Calculated properties

r2SCAN+rVV10 predicts that Al$_{2}$Zn$_{2}$Ba in No. 139 has a magnetic moment of 0.00 μB per atom.
DD-RSH-CAM with spin-orbit coupling predicts that HfHgCl$_{6}$ in No. 148 has a theoretical excess of the least direct gap over the band gap by DD-RSH-CAM of 0.00 eV.
r²SCAN predicts that Be$_{4}$MoTi in No. 164 has a density of 4.66 g/cm³, an energy above competing phases of 5 meV/atom and a states at Fermi level of 0.37 per eV per atom.
r²SCAN gives Ti$_{2}$HfO in No. 65 a volume of 14.5 Å³ per atom.
r²SCAN predicts that CoHf$_{2}$H$_{5}$ in No. 108 has a density of 10.84 g/cm³, an energy above competing phases of 71 meV/atom, a cohesive energy of 4.02 eV/atom and a states at Fermi level of 0.24 per eV per atom.
r2SCAN+U predicts that iron diiodide in No. 12 has a theoretical least direct gap of 2.47 eV.
r2SCAN+U predicts that PtCoK$_{2}$F$_{6}$ in No. 83 has a formation energy of -2.23 eV per atom.
Experiment gives As (gray, rhombohedral, R-3m) a density of 5720 kg/m³ (293 K). GGA-PBEsol predicts that As in P2/m has a density of 5.91 g/cm³ and a states at Fermi level of 0.11 per eV per atom.
Measurements on La2S3 (phase not stated) find a cohesive energy of 6.04 eV per atom (heats of formation). Measurements on La2S3 (α, Pnma) find a density of 4.9 g/cm³ (pycnometry). GGA-PBE predicts that alpha-lanthanum(III) sulfide (spin-unpolarized) has a density of 4.92 g/cm³ and a cohesive energy of 5.74 eV/atom.
r²SCAN gives Pt$_{7}$Ru$_{2}$Hf$_{3}$ in No. 123 a volume of 15.8 Å³ per atom.
In experiments on Pb2MoO5 (C2/m), the density is 7.1 g/cm³ (single crystal). r2SCAN+U predicts that lanarkite-type lead oxymolybdate has a density of 7.01 g/cm³ and an energy above competing phases of -2 meV/atom.
r2SCAN+rVV10 predicts that Cs4Sb2S5 in C2 has a density of 3.69 g/cm³, an energy above competing phases of 19 meV/atom and a cohesive energy of 3.26 eV/atom.